Calculated properties

| formula | symmetry | system | method | result | experiment |
|---|---|---|---|---|---|
| V$_2$TiSiC$_4$ | Pmm2, #25 | - | hybrid DFT (HSE06) | density of states N(E) averaged over approximately E$_F$ ± 0.4 eV 0.280 states/eV per atom; maximum phonon frequency at Γ (simulation cell) 790.7 cm⁻¹; formation energy referenced to the Pmm2 phases of TiSi$_3$C$_4$ and TiV$_3$C$_4$ 86.34 meV/atom | - |
| SnAuMg$_4$ | I422, #97 | - | DFT (r2SCAN) | V/N 22.0 Å^3/atom | - |
| ordered Mg$_{0.4}$Zn$_{0.6}$O | I$\bar{4}$m2, #119 | - | DD-r2SCANH | theoretical band gap 4.11 eV | Mg0.4Zn0.6O (alloy, wurtzite, P63mc): optical gap = 4.35 eV (film, 298 K, direct-gap plot, excitonic edge, barrier layer, optical transmittance) |
| Ba2SrBr6 | P-62m | - | DFT (PBEsol) | directional harmonic mean hole mass ⟨1/m$_h$*⟩⁻¹ 0.921 m_e; isotropic shear modulus μ (Hill approximation) 14.80 GPa; E$_{Hill}$ 38.76 GPa; elastic tensor component C$_{11}$ 54.48 GPa; elastic tensor component C$_{12}$ 28.53 GPa | - |
| half-Heusler FeNbSb | - | (001) in-plane biaxial strain of -1% | DFT (r2SCAN) | theoretical density 8.771 g/cc; mean nearest-neighbour (NN) spacing 2.553 angstrom; shortest Nb nearest-neighbour distance 2.553 angstrom; d$_{max}$ from Nb to its first coordination shell 2.553 angstrom; (001) out-of-plane strain 0.594 % | - |
| Co$_3$Fe$_2$Ge | P$\bar{3}$m1, #164 | uniaxial strain ε = -3% along [0001] | DFT (r2SCAN) | lowest Γ-point phonon frequency excluding acoustic modes (imaginary reported as negative) 180.3 cm⁻¹ | - |
| Zn$_4$Au$_4$Y$_2$CaSr | C2/m, #12 | (001) in-plane biaxial strain of -2.4% | vdW-DF-cx | theoretical band gap 0.00 eV | - |
| ordered GaP$_{0.875}$As$_{0.125}$ | P3m1, #156 | - | DFT (PBEsol) | lowest Γ-point phonon frequency excluding acoustic modes (imaginary reported as negative) 36.65 cm⁻¹; direction-averaged lattice contribution to the thermal conductivity at 300 K 50.41 W m-1 K-1; lattice thermal conductivity κ$_⊥$ (normal to c) at 300 K 57.81 W m-1 K-1; phonon thermal conductivity along the c-axis at 300 K 35.59 W m-1 K-1; mean κ$_{lat}$ of the monoisotopic crystal at T = 300 K 53.03 W m-1 K-1 | - |